| Compound | Method | Remark | Bond dissociation energy at 0 K [eV] |
|---|---|---|---|
| gas-phase dissociation MoO2(NMe2) → MoO2 + NMe2 | PBE0-D3(BJ)//ωB97X-D3(BJ) | not checked against measurements | 3.79 |